Computed values

interstitial H at the Σ9 (221)[1-10] symmetric tilt grain boundary in diamond-cubic Si, charge 0, one solute atom per 1.33 nm² | DD-PBE0 (remark: not checked against measurements) | min E_seg vs. interstitial solute in bulk Si (E_seg < 0: segregation favored) -0.21 eV